amorphous InGaZnO4 of low density (5.24 g/cm³), O atom (bonded to 2 Ga and 1 Zn; 2.50 Å from the defect) at interstitial H (charge -1; as H on metal; nearest metals Ga at 1.6 Å, Zn at 1.8 Å, Ga at 3.0 Å, Zn at 3.2 Å and Ga at 3.3 Å) by DFT (r2SCAN) (remark: not checked against measurements; a learned potential made the glass; usually not the lowest form at this charge; without the cell's charged background, about 0.2 eV higher per unit of positive charge; with the core hole its sign may differ) => initial-state contribution to the O 1s binding energy shift from the average over O atoms in the defect-free film 0.18 eV, defect-induced initial-state shift in the O 1s binding energy of the same atom 0.14 eV